Formula & Symmetry & Case & Theory & Remark & Result \\
\hline
quartz (silica) & #154 & complex formed by carbon incorporated on the oxygen sublattice and carbon incorporated on the oxygen sublattice & HSE06 hybrid DFT & the host may rearrange around C_O–C_O(+2) & binding energy (positive if they attract) (Fermi level at the valence band's top) 1.00 eV \\
double perovskite Ba2YSbO6 & Fm-3m & Mn on Sb's site & r²SCAN with HSE06 band edges & - & zero phonon line (hole capture at charge -2) 3.97 eV; relaxation energy (hole capture at charge -2) 1.12 eV; mean phonon energy (hole capture at charge -2) 67 meV; lower bound on the Huang Rhys factor (hole capture at charge -2) 16.7; classical barrier to nonradiative capture (hole capture at charge -2) 1.81 eV; emission peak if radiative (hole capture at charge -2) 2.85 eV \\
Ti2AsTe6 & C2/m & - & r²SCAN+rVV10 & - & layer thickness between outermost nuclei 3.54 Å; layer spacing in the crystal 6.67 Å; shortest contact between layers 3.76 Å \\
wurtzite gallium nitride & - & tantalum incorporated on the gallium sublattice & r²SCAN with HSE06 band edges & further charges may be stable & zero phonon line (hole capture at charge +1) 2.78 eV; relaxation energy (hole capture at charge +1) 0.55 eV; mean phonon energy (hole capture at charge +1) 81 meV; lower bound on the Huang Rhys factor (hole capture at charge +1) 6.7; classical barrier to nonradiative capture (hole capture at charge +1) 2.28 eV; emission peak if radiative (hole capture at charge +1) 2.23 eV \\